First-principles data

According to r2SCAN+U+rVV10, monoclinic AgW2O2Br6 (Cm) has a theoretical band gap with SOC of 0.00 eV.

According to r2SCAN, tetragonal RuAg2Zn5 (I4/mmm) has a ρλ along the worst axis of 19.3 ×10⁻¹⁶ Ω m².

According to r2SCAN, orthorhombic BaTi3Nb4O17 (Cmcm) has a hole mass along the a-axis of 2.3 mₑ and a b-axis hole effective mass of 2.4 mₑ.

According to r2SCAN, tetragonal ScGeNbO6 (P42nm) has a r2SCAN gap without SOC of 2.55 eV.